Q: What does r²SCAN give for NbU2 (space group I4/mmm)?
A: The ρ_calc is 16.04 g/cm3, the mean nearest-neighbor separation is 2.865 angstrom, the lattice parameter a is 3.454 angstrom, the c is 9.873 angstrom and the ⟨d⟩ from the Nb site to its 14 NNs is 3.170 angstrom.

Q: What does r²SCAN give for Mg2HgS2Se (space group R3m)?
A: The mh* (harmonic average over directions) is 0.358 m0.

Task: estimate the HSE06 result for Ag2InSb (space group P4/mmm) (remark: doubtful: it includes the strain energy of another functional's geometry).
Answer: formation enthalpy 0.17 eV atom⁻¹

Q: What does N12 give for SnPb4STe2Se2 (space group C2/m) (remark: doubtful: it includes the strain energy of another functional's geometry)?
A: The formation enthalpy is -0.35 eV atom⁻¹.

Task: estimate the r²SCAN result for LiNiAs (space group F-43m).
Answer: bulk modulus 96 GPa

Q: What does SevenNet-0 (machine-learned potential) give for Hg3Zn4Se3Te4 (space group R3m) (under biaxial strain of +1% in the (0001) plane)?
A: The strain energy is 1.129 meV/atom and the avg. in-plane stress (+ = tension) is 0.602 GPa.

Q: What does HSE06 give for Au4B (space group R-3m) (-2.4% biaxial strain in the (0001) plane)?
A: The theoretical band-gap energy is 0.00 eV.

Q: What does r2SCAN+D3(BJ) give for Ag2TeCl6 (space group R-3) (R-3 order with 33% unlike pairs) (remark: doubtful: a label or description may not fit the structure that was computed)?
A: The energy per atom referenced to the R-3-ordered phase with 67% unlike pairs is 8.626 meV/atom.

Task: estimate the HSE06 result for GaMnMo4Se8 (space group F-43m) (under biaxial strain of -1% in the (111) plane).
Answer: magnetization M 0.29 μB/atom

Q: What does HSE06+D3(BJ) give for CF3I (space group Cmce) (pressurized to 1 GPa)?
A: The theoretical band-gap energy is 4.51 eV.

Task: estimate the PBEsol result for URh2Si2 (space group I4/mmm).
Answer: magnetization M 0.00 μB/atom

Task: estimate the rev-vdW-DF2 result for Zn2PbBaO2S2 (space group P3m1) (remark: without LO-TO splitting).
Answer: highest-frequency Γ mode without LO–TO splitting 563 cm⁻¹

Q: What does DD-PBE0 give for double perovskite La2MgGeO6 (under biaxial strain of -2% in the (0001) plane)?
A: The theoretical lowest direct bandgap is 6.579 eV.

Q: What does LDA give for W2Fe3Sb (space group P63/mmc)?
A: The electronic density of states near the Fermi level (within about 0.4 eV) is 1.243 states/eV per atom, the spin polarization P close to the Fermi level is -36.42 % and the highest spin moment of any atom is 1.228 μ_B.

Task: estimate the HSE06 result for silver dicyanamide (space group Pnma).
Answer: theoretical band-gap energy 4.80 eV

Task: estimate the MS-PBEl result for Al6Ag2NiMo (space group Amm2).
Answer: electronic density of states near the Fermi level (within about 0.2 eV) 0.298 states/eV per atom